H-covered AlN(0001)-2×2 with N adatoms, neutral As atom on N's site, computational cell spanning 1.00 nm^2 | r²SCAN+rVV10 (remark: includes a rearrangement of the surface; charges from the smooth valence density) | Bader charge of the As atom (in an adatom's place): -1.17 e | Bader charge of the As atom (in the second atomic layer): -2.11 e | Bader charge of the As atom (in the fourth atomic layer): -2.20 e
Mg₃CdTe₄ in P4̄3m, Asᵢ defect, chemically ordered alloy | r²SCAN+rVV10 (remark: the guest may have taken a host atom's site) | Bader charge of the As atom in charge state +3: 0.30 e